First-principles data

C10H14Cl4N4Zn (C2/c, monoclinic) was studied in r²SCAN+rVV10, where its me* (18° from [100]) equals 5.1 m_0, its me* along b equals 6.0 m_0 and its electron effective mass in a direction tilted 18 degrees from the perpendicular to the ab plane equals 9.9 m_0.